First-principles data

monoclinic CoPtGe2 (cobalt platinum germanide) [P2_1] / DFT (PBEsol) / cell volume per atom: 14 Å³/atom
monoclinic GePd4Si3 [Pm] / SevenNet-l3i5 (machine-learned potential) (remark: without LO-TO splitting) / highest phonon wavenumber at q = 0 (without LO–TO splitting): 329 1/cm